{"compound": "GaAs (gallium arsenide)", "space_group": "F-43m", "system": "uniaxial strain ε_zz, z ⊥ (110), ε_xx = ε_yy = ε_xy = 0", "method": "DFT-r2SCAN", "true tensile stress (at 18% tensile strain) [GPa]": 14.1, "true tensile stress (at 21% tensile strain) [GPa]": 14.6, "true tensile stress (at 24% tensile strain) [GPa]": 14.8, "true tensile stress (at 27% tensile strain) [GPa]": 14.8, "true tensile stress (at 30% tensile strain) [GPa]": 14.4}
{"compound": "Ta", "space_group": "Im-3m", "system": "in tension along [111], other stresses relaxed", "method": "DFT-r2SCAN", "remark": "the structure may change to another form before the highest stress; past the first instability in r2SCAN", "true tensile stress (at 22.5% tensile strain) [GPa]": 23.9, "true tensile stress (at 25% tensile strain) [GPa]": 25.7, "true tensile stress (at 27.5% tensile strain) [GPa]": 27.3, "true tensile stress (at 30% tensile strain) [GPa]": 28.7, "true tensile stress (at 32.5% tensile strain) [GPa]": 29.6, "true tensile stress (at 35% tensile strain) [GPa]": 30.1}